| Crystal | Symmetry | Functional | Result |
|---|---|---|---|
| MoMn3 | Cmcm | MACE-MPA-0 (machine-learned potential) | shear modulus (Hill average) 65.94 GPa; Young's modulus (Hill average) 168.4 GPa; Poisson's ratio (Hill average) 0.277; longitudinal speed of sound in a polycrystal 4.953 km/s; transverse speed of sound in a polycrystal 2.750 km/s; elastic Debye temperature 393.8 K |
| InSbS2 | No. 10 | PET-MAD-S 1.6 (machine-learned potential) | shear modulus (Hill average) 13.35 GPa; Young's modulus (Hill average) 35.79 GPa; Poisson's ratio (Hill average) 0.341; longitudinal speed of sound in a polycrystal 3.380 km/s; transverse speed of sound in a polycrystal 1.662 km/s; elastic Debye temperature 188.0 K |
| InGa4P2As3 | No. 44 | PET-MAD-S 1.6 (machine-learned potential) | shear modulus (Hill average) 40.31 GPa; Young's modulus (Hill average) 100.4 GPa; Poisson's ratio (Hill average) 0.245; Vickers hardness (empirical estimate) 6.087 GPa; longitudinal speed of sound in a polycrystal 4.900 km/s; transverse speed of sound in a polycrystal 2.849 km/s |
| Rh5AgP | No. 123 | PET-OMat-S (machine-learned potential) | shear modulus (Hill average) 78.03 GPa; Young's modulus (Hill average) 206.9 GPa; elastic constant C11 289.0 GPa; elastic constant C12 157.1 GPa; elastic constant C13 146.4 GPa; elastic constant C33 303.9 GPa |